Simulation summary

Compound & System & Method & Shortest Cl_ads–Ru_surf bond distance [angstrom] \\
\hline
atomic Cl/Ru(0001), clean surface & coverage 0.99 per nm² & r2SCAN+rVV10 & 2.46 \\